DFT results

barium iridium oxide (Ba₃IrO₆) (C2/m)
functional: r2SCAN
calculated band-gap energy: 0.8 eV

Ba₄MnRh₄Cu intermetallic (P2/m)
functional: r2SCAN
mean atomic volume: 32 A^3/atom

scandium thorium nitride (Sc₁₁ThN₁₂) (P4/mmm)
functional: r2SCAN
density: 5.13 g cm⁻³
energy above the lowest-energy combination of other phases: 67 meV/atom
atomisation energy per atom: 6.56 eV per atom
N(EF): 0.09 per eV per atom

magnesium iron tantalum oxide (Mg₂FeTa₂O₈) (C2/c)
functional: r2SCAN+U
shear modulus μ: 65 GPa
Young's modulus (Y): 171 GPa

SrYScHf₂N₅ (R3m)
functional: r2SCAN
magnetization M: 0.0 μB/atom

ZrVIr intermetallic (Amm2), interstitial He atom
functional: r2SCAN
remark: in a cell of 12 atoms
binding energy of a single interstitial He atom: -2.77 eV
partial atomic volume of a single added He atom: 4.6 Å³

Na₂ZnSiSe₃S (Pc)
functional: r2SCAN+rVV10
magnetization M: 0.0 μB/atom

Ba3Si4Se (Pnma)
functional: r2SCAN
heat of formation: -0.9 eV per atom

vanadium germanide (V₇Ge₄) (P6₃/mmc)
functional: r2SCAN
maximum atomic magnetic moment μ_max: 1.05 μ_B
magnetization: 0.00 T
Fermi-level spin polarization magnitude: 0.00 %
energy of the lowest non-ferromagnetic order relative to the ferromagnetic state: -15 meV per magnetic atom

Pt2Cu3Sn4Sb2 (P-3m1)
functional: r2SCAN
mean atomic volume: 20 A^3/atom

H₂Si₂O₃ (R3̄m)
functional: r2SCAN+D4
magnetization M: 0.0 μB/atom

magnesium telluride (MgTe₂) (Pnnm)
functional: HSEsol
heat of formation: -0.7 eV per atom